Crystal, Symmetry, Case, Functional, Remark, Result
Zn adatom on bare TiN(100), -, -, RPBE, the same calculation in r2SCAN+rVV10 missed its lab check on metal adatoms; the program warned about an electronic state, adsorption energy referenced to the isolated gas-phase atom (negative if bound) -0.026 eV
the first transition state in the aqueous cleavage of the Si-N bond of Si(NH2)2(OH)-NHSiH3 (a cluster model of silicon nitride) by NH2OH (by its O), -, "3 further explicit waters, etchant at 1 mol/L, associative path; at this point: Si-O forms", ωB97M-V/SMD//B3LYP-D4, -, Wiberg bond order (WBO) of the silicon–nitrogen bond to the leaving group 0.73; q_IAO(central Si) 1.74 e; IAO atomic charge on the departing N atom -1.20 e; Wiberg index of the developing Si···O bond 0.17
gas-phase reaction GaH2(NiPr2) → GaH2 + NiPr2, -, -, CCSD(T)//PBE0-D3(BJ), not checked against measurements, DH_298 (bond dissociation enthalpy) 343.6 kJ/mol
H-terminated 4H-SiC(0001) (one H per surface Si atom), -, "MoOCl4 adsorbed, simulation cell cross-section 0.98 nm²", r2SCAN+rVV10, an electron probably moves on adsorption; on the hexagonally stacked one of this polytype's two terraces, "change in the cell's dipole moment on adsorption (positive if its positive end points outward) -0.08 e Å; zero-point energy (ZPE) contribution to the adsorption energy 0.01 eV; entropy change upon adsorption within the harmonic approximation, T = 250 °C, p = 1 bar -163 J/(mol K)"
otherwise clean silicon (001)-2×1 surface with one germanium atom just beneath the site, -, "reaction SiH3* → SiH2* + H* (decomposition of an adsorbed fragment; the group's H moves to a surface Si atom that is three or more bonds from its site, and its Si atom bonds to a surface Si atom that is bonded to its site) at the two atoms of one dimer (Si-SiH3 and Si-H), periodic surface cell, 2.36 nm²", r2SCAN+rVV10, a bare dimer is flat rather than buckled in some state; a structure isn't fully relaxed, ZPE correction to the barrier -0.06 eV
(101)-oriented α-cristobalite SiO2 with a single-silanol surface concentration of 4.9 × 10¹⁴ cm⁻², -, "Ru atom (in C7H11Ru; bonded to 5 C, and to 2 O of the surface) of the adsorbed product of the step O-H* + Ru(EtCp)(dmpd) → O-Ru(dmpd)* + EtCpH (dmpd = 2,4-dimethylpentadienyl), surface coverage 0.61 nm⁻²", PBEsol ΔSCF on r2SCAN+rVV10 geometries, "its lab check passed, but had no case like this; its calibration, in a metal, may not carry over; the product may have lower forms; less sure for a transition metal in a compound", Ru 3d5/2 core-electron binding energy (CEBE) from the adsorbate-free substrate's vacuum level on a scale anchored to one measured line 286.35 eV
clean Cu2O(111) surface, -, "ordered monolayer of the amine C4H11N (R-NH2 → RNH2*, R = butyl)", r2SCAN+rVV10 on rev-vdW-DF2 geometries, "not checked against measurements; a non-stoichiometric surface may be more stable; a small difference, which magnifies errors; at one density or more, not every molecule is bonded to the surface; at one density or more, includes a rearrangement of the surface", reaction energy per additional molecule as coverage goes from 3.23 to 4.84 nm⁻² (negative if favourable) -0.8 eV
the reaction Rh(acac)3* → Rh(acac)2* + acac* on Al/Rh-terminated RhAl(110), -, acac: acetylacetonate, rev-vdW-DF2, DFT didn't follow the whole path, breaking Rh-O bond distance at the TS 2.09 angstrom; modulus of the imaginary harmonic frequency of the transition structure on a rigid slab 88 1/cm; q_Bader(ads) at the TS -1.06 e; ZPE(TS) − ZPE(reactant state) -0.07 eV
periodic anatase TiO2/ZrO2 (100) heterostructure, -, "2 and 1 cation planes in turn, stress-free, space group C2/m, the ideal anatase cell's axes", r2SCAN+rVV10, not checked against measurements, length of lattice vector a 3.851 angstrom; b 3.864 angstrom; c-axis lattice constant 9.924 angstrom; formula-unit volume 36.92 Å3; largest cell-angle deviation Δθ_max from 90° 0.5 degrees
an O vacancy with added 2 H near the interface of amorphous SiO2 on amorphous InGaZnO4, -, 0.3 Å into the amorphous SiO2 from interface 1, HSE06, one site in one model; the passivant doesn't stay bonded at the defect; its depth differs with its charge; this method missed its lab check, thermodynamic transition level ε(+4/+2) relative to the valence band maximum of amorphous InGaZnO4 1.56 eV
"Ru (0001), bare", -, "reaction Ti(NMe2)4 → C8H23N4Ti* + H* (by C-H scission; Ti(NMe2)4 = tetrakis(dimethylamido)titanium) at a full inhibitor layer of bis(dimethylamino)dimethylsilane (bound by SiMe2(NMe2)2 → SiC6H17N2* + ½ H2; 1.9 per nm²), simulation cell cross-section 1.57 nm²", r2SCAN+rVV10, "not checked against measurements; the inhibitors move aside, over an unknown barrier", "ΔE‡ relative to the separated reactants 0.52 eV; transition-state energy relative to the adsorbed state 1.22 eV; transition-state destabilization by the inhibitor (positive if raised), inhibited minus uninhibited surface at their respective best sites 3.87 eV; ΔE_rxn (separated reactants → adsorbed products) 0.04 eV"
the gas-phase protolysis RhH(CO)4 + HCl → RhCl(CO)4 + H2, -, -, ωB97M-V on a saddle from the learned potential OrbMol-v2, not checked against measurements; DFT didn't confirm this saddle, relative electronic energy ΔE of the singlet TS (separated reactants as zero) 138.9 kJ/mol
the gas-phase ligand exchange RhF6 + AlH(CH3)2 → RhHF5 + Al(CH3)2F, -, -, ωB97X-D3(BJ), "a species has a lower, rearranged form", distance between the newly bonded Rh and H atoms in the first product 1.55 angstrom; Mayer bond order of the first product's new rhodium–hydrogen bond 0.82; Hirshfeld charge of Rh in the first product 0.92 e
formation of SiH2* and an adsorbed hydrogen atom from SiH3* on silicon-terminated C49-type TiSi2(021) (Miller indices for a < c < b), -, -, RPBE//rev-vdW-DF2, -, activation energy (E_a) relative to the adsorbed reactant state 0.59 eV
an O vacancy in a stack of monoclinic ZrO2(010) between TiN(001) electrodes with 5.5 more O per nm², -, "7.1 Å from the electrode's outer plane at interface 2, in the monoclinic ZrO2, at a site bonded to 4 Zr, 9.2×10¹³ per cm²", LAK, one site in one model; another charge is nearly as low, defect charge q for the Fermi level at that of the electrode 1 e; number of electrons transferred from the defect to the electrode (Bader) 0.37
NiAl, Pm-3m, Ti on Ni's site, RPBE on r2SCAN geometries, not checked against measurements, "E_sol(Ti), μ_Ti = E_bulk(Ti), μ_Ni = E_bulk(Ni) 1.76 eV"
gas-phase dissociative ionization e⁻ + PdCp(allyl) → Pd(allyl) + Cp⁺ + 2 e⁻, -, -, PBE0-D3(BJ)//ωB97X-D3(BJ), not checked against measurements, 0 K thermochemical limit for the reaction 11.35 eV
"aqueous conversion of [Ce(C5H7O2)(H2O)7]²⁺ (tricapped trigonal prismatic, doublet, ligand bound by 2 carbonyl O) to [Ce(C5H7O2)(H2O)6]²⁺ (square antiprismatic, doublet, ligand bound by 2 carbonyl O)", -, "balanced by liquid water; ligand, in any protonation state: acetylacetonate", LC-ωPBE-D3(BJ)/SMD//B3LYP-D4 with no outer waters, not checked against measurements, ΔG⦵ at 25 °C -0.6 kJ/mol
an isolated pair of neutral Li and Hg atoms, -, "lowest electronic state found, relative to the separate atoms", scalar-relativistic MP2, not checked against measurements, pair interaction energy at an interatomic distance of 0.7 Å 146.4 eV; pair interaction energy at an interatomic distance of 0.8 Å 93.56 eV; pair interaction energy at an interatomic distance of 0.9 Å 60.85 eV; pair interaction energy at an interatomic distance of 1 Å 40.16 eV; pair interaction energy at an interatomic distance of 1.1 Å 27.00 eV; pair interaction energy at an interatomic distance of 1.2 Å 18.52 eV
a-Si3N4 with 4.3 F/nm² and 4.3 NH/nm², -, "reaction aniline → NHPh* + H* (by N-H scission, opening one of the surface's Si-N bonds), simulation cell cross-section 1.16 nm²", HSE06-D3(BJ)//r2SCAN+rVV10, r2SCAN+rVV10 missed its lab check on barriers; its edge-sharing tetrahedra may be unusually reactive; one patch of a glass that a learned potential made; the slab has a lower form, transition-state energy relative to the adsorbed state 1.16 eV; ΔE‡ relative to the separated reactants 0.15 eV
cristobalite-like GeSe2, I-42d, "substitutional N impurity at the Se site, μ_i = μ_i(pure element) for every species", HSE06, a lower state may be missing; not checked against measurements, "defect formation energy with E_F halfway between the VBM and CBM 2.01 eV; lowest-formation-energy charge state at midgap -1 e; E_f(q = +1, E_F = E_VBM) 2.56 eV; E_f(q = 0, E_F = E_VBM) 2.69 eV; E_f(q = -1, E_F = E_VBM) 3.25 eV"
amorphous TiO2 with 4.1 OH per nm², -, "H2O adsorbed on a full inhibitor layer of 3-hexyne (bound by hexyne + H* → C6H11*; 2.7 per nm²), 1.46 nm² cell, gas at 10 Pa", transition-state theory on optB88-vdW//r2SCAN+rVV10, r2SCAN+rVV10 missed its lab check on layers' densities and losses; one patch of a glass that a learned potential made, "log₁₀ of the equilibrium fractional surface coverage of the undissociated molecule at 250 °C, reactions excluded -4.9"
polar orthorhombic (Pca21) Hf0.5Zr0.5O2 with N on 3.12% of the anion sites and compensating vacancies on 1.56% of the O sites, -, "(001) film at +2% biaxial strain, one quasi-random Hf16Zr16O61N2 cell", r2SCAN+rVV10, -, "unit-cell volume per cation site 34.56 Å3; d_polar, anion average, referenced to fluorite sites 0.255 angstrom; average biaxial film stress σ_f (compressive negative) 8.4 GPa"
Si DB with Si_2O backbonding near the Al2O3/Si(001) interface, -, "0.6 Å into the Si from interface 1, the upper (001) face of Si against Al2O3, total charge +1, reaction: Si-H + H on an anion → bare Si + H2", r²SCAN, one path at one site in one model; the same calculation in HSE06 missed its lab check, "reactant-state energy measured from the separated neutral dangling bond, H2 in vacuum and a hole at the valence band maximum of silicon -1.14 eV; saddle-point energy measured from the separated neutral dangling bond, H2 in vacuum and a hole at the valence band maximum of silicon -0.05 eV; energy of the reaction end point, taking the isolated charge-neutral dangling bond plus H2(g) plus a hole at the silicon VBM as zero -0.11 eV"